Simulation summary

Sc3Zr2N5 (Immm), (010) surface by r2SCAN → surface energy γ 1.50 J m⁻²
K2ZnSb(SH)S3 (P-1) by r2SCAN → bulk modulus 22 GPa
GaHf3N2 (P63/mmc) by r2SCAN → volumetric mass density 12.47 g/cm^3, ΔE vs. competing phases 51 meV per atom, energy of cohesion 6.73 eV/atom, total density of states (TDOS) at EF 0.36 per eV per atom
MnPt₅ (No. 65), (131) facet by r2SCAN → surface energy γ 1.74 J m⁻²
ZnInGaO4 (Imma), (110) surface by r2SCAN → H₂O adsorption energy (ΔE_ads) at a cationic metal or metalloid center -1.24 eV, NH₃ adsorption energy (ΔE_ads) at a cationic metal or metalloid center -1.25 eV, cation-site adsorption energy of H₂O relative to that of NH₃ 0.01 eV
Sr₅La₆Nb₄O₂₄ (No. 15) by HSE06 → computed energy band gap 4.79 eV
DyScPtCu (Pmc21), (111) surface by RPA, on RPBE's structures → H adsorption energy (RPA) -0.95 eV
La₃SnSi (No. 65) by r2SCAN+rVV10 → bulk modulus 55 GPa
LiSc₁₅C₈ (No. 156) by r2SCAN → volumetric mass density 2.98 g/cm^3, ΔE vs. competing phases 77 meV per atom, energy of cohesion 5.61 eV/atom, total density of states (TDOS) at EF 0.26 per eV per atom
Ca₂Co₃O₈ (No. 12), (110) facet by r2SCAN → VBM depth below vacuum 5.02 eV
ZrGeTe4 (Cmc21), (010) surface by HSE06, as a correction to r2SCAN+rVV10 → ionization energy (HSE06) 4.71 eV, HSE06 electron affinity of the most stable surface 4.15 eV
Zn23Be9O32 (P-4), no spin by HSE06 → formation energy per atom -1.86 eV/atom
Cu₁₁Al₉ (No. 10) by r2SCAN → mean atomic volume 13.5 Å^3/atom
α-strontium metasilicate, (10-1) facet, against: Si by G₀W₀@r2SCAN, with the vacuum from r2SCAN → quasiparticle ionisation energy (IE) from G_0W_0 9.15 eV, E_vac − E_CBM (G_0W_0) 1.31 eV
bismuth arsenide (No. 160), (01-15) facet by r2SCAN → surface energy γ 0.36 J m⁻²
La3Sb5O12 (I-43m), Pb on Sb's site by the study of a defect (r2SCAN, against HSE06's band edges) → defect formation enthalpy at mid-gap EF under the growth conditions most favourable to the defect 0.09 eV, defect formation energy E_f (most stable site, EF at mid-gap, growth conditions favoring the defect) 0.06 eV